Simulation summary

Formula, Space group, Case, Method, Computed Kane energy EP of the lowest direct interband transition [eV]
La2FeGaO6, P21/c, "gap: HSE06, wavelength: 589, thickness: 500", r2SCAN+U, 0.00
YAlSe3, P21/c, "gap: HSE06, wavelength: 589, thickness: 500", r²SCAN, 0.00
pyrochlore In2Ge2O7, -, "gap: HSE06, wavelength: 589, thickness: 500", r²SCAN, 0.00
Sr3(BO3)P, P63/mmc, "gap: HSE06, wavelength: 589, thickness: 500", r²SCAN, 0.02
ordered Mg0.25Zn0.75O, Cm, "gap: HSE06, wavelength: 589, thickness: 500", r²SCAN, 3.23
La2N2S, C2/c, "gap: HSE06, wavelength: 589, thickness: 500", r2SCAN+rVV10, 0.05
orthorhombic CaTiO3, -, "gap: G0W0, wavelength: 589, thickness: 500", r²SCAN, 0.55
MnTeO3, Pnma, "gap: HSE06, wavelength: 589, thickness: 500", r2SCAN+U, 0.32
BaCu2O2, I41/amd, "gap: HSE06, wavelength: 589, thickness: 500", r²SCAN, 0.00
ZrSnO4, Cmmm, "gap: HSE06, wavelength: 589, thickness: 500", r²SCAN, 0.00
Sc2Ti3O9, C2/m, "gap: HSE06, wavelength: 589, thickness: 500", r2SCAN+rVV10, 0.00
ordered Cd0.5Zn0.5Te, I-42d, "gap: HSE06, wavelength: 589, thickness: 500", r²SCAN, 13.24
ordered Cu2Cd0.875Zn0.125SiS4, Cm, "gap: HSE06, wavelength: 589, thickness: 500", r²SCAN, 0.68
Ca3PbSe4, Pmmm, "gap: HSE06, wavelength: 589, thickness: 500", r²SCAN, 8.72
Ca4NCl5, C2/m, "gap: HSE06, wavelength: 589, thickness: 500", r²SCAN, 0.55
AgZn2BO4, I-42m, "gap: HSE06, wavelength: 589, thickness: 500", r²SCAN, 0.85